Calculated properties

Crystal  Case  Theory  Remark  Log10 of the backward rate constant in s⁻¹ (300 °C, per site at unit coverages)
adsorbed HF + adsorbed O → adsorbed OH + adsorbed F over Rh(100)  -  harmonic transition-state theory on rev-vdW-DF2  this method missed its lab check on barriers; a lower minimum than the products' lies just after the saddle; the saddle is mainly another motion than the bond's breaking  9.6
the reaction H2O* + F* → HF* + OH* on Ru(0001) precovered with 11.8 F per nm²  1.02 nm² cell  harmonic transition-state theory on r2SCAN+rVV10//rev-vdW-DF2  the same calculation in rev-vdW-DF2 missed its lab check on clean surfaces' barriers; an adsorbed state may be short-lived  6.9
reaction MoH2Cp2* + H* → MoH2(Cp)* + CpH* on Mo(111)  -  harmonic transition-state theory on optB88-vdW//rev-vdW-DF2  the same calculation in rev-vdW-DF2 missed its lab check on barriers; the saddle is only one stage's, and another may be higher; the barrier may be far too high, as the path may not begin at the reactant's lowest pose; DFT didn't follow the whole path  -1.3